Simulation summary

Q: What does hybrid DFT (HSE06) give for RbFeGaF₆ [P312] (+3.6% shear, axes [0001] and [11̄00])?
A: The net magnetization is 0.44 Bohr magnetons per atom.

Task: estimate the HSE06+D3(BJ) result for NbSSe [P3m1].
Answer: calculated band gap 0.00 eV